Simulation summary

1. Ga$_{2}$O$_{7}$Si$_{2}$ (space group P2$_{1}$/c, no. 14): r2SCAN energy relative to competing phases 54 meV/atom
2. TlBaBi2Nb3O12 (space group R32): r2SCAN energy relative to competing phases 80 meV/atom
3. CoGa$_{5}$Sc (space group P4/mmm, no. 123): r2SCAN energy relative to competing phases -22 meV/atom, D(E$_{F}$) 0.29 per eV per atom
4. CuLi$_{4}$Mg$_{2}$Rb$_{5}$S$_{9}$TeZn$_{3}$ (space group Imm2, no. 44): r²SCAN+rVV10 energy relative to competing phases 25 meV/atom
5. CrHgO$_{4}$ (space group Cmcm, no. 63): r2SCAN energy relative to competing phases -20 meV/atom
6. ordered Na$_{1.5}$Li$_{0.5}$WMo$_{2}$Se$_{4}$ (space group P-1, no. 2): r2SCAN (remark: with spin-orbit coupling) energy relative to competing phases 33 meV/atom
7. Ca$_{5}$Cd$_{3}$O$_{8}$ (space group R-3m, no. 166): r²SCAN+rVV10 energy relative to competing phases 4 meV/atom
8. Ba2Ca3Si2N6 (space group C2/c): r2SCAN energy relative to competing phases -4 meV/atom